Computed values

Mn3SbO6 (space group R3) by r²SCAN+U → ρ 5.55 g cm⁻³, decomposition energy (negative if stable) 13 meV atom⁻¹, total density of states (TDOS) at E<sub>F</sub> 0.22 per eV per atom
Fe<sub>3</sub>Se<sub>4</sub> (space group C2/m) by DFT-r2SCAN → ρ 5.69 g cm⁻³, cohesive energy of the solid 3.77 eV per atom, total density of states (TDOS) at E<sub>F</sub> 0.43 per eV per atom [lab value: density 6.52 g/cm³ (monoclinic, pseudo NiAs type, powder, 293 K, X-ray density from cell, neutron diffraction)]
Er3Cu4Si4 (space group Immm) by DFT-PBE → ρ 7.91 g cm⁻³, total density of states (TDOS) at E<sub>F</sub> 0.22 per eV per atom
(Se<sub>2</sub>S<sub>6</sub>)(I<sub>2</sub>) (space group C2/c) by r²SCAN+rVV10 → net magnetization 0.00 μ_B/atom
Hf6Pt16Si7 (space group Fm-3m) by DFT-r2SCAN → volume 15.6 Å3/atom
AgCrF<sub>5</sub> (space group C2/c) by r²SCAN+U (remark: the magnetic order is undecided) → largest local moment 2.28 Bohr magnetons, magnetization 0.25 T
ZnNiMnO4 (space group Imma) by DFT-r2SCAN → E<sub>f</sub> -1.73 eV per atom
S<sub>18</sub>Cl<sub>2</sub> (space group C2) by r²SCAN+D4 → lattice energy 210.2 kJ mol⁻¹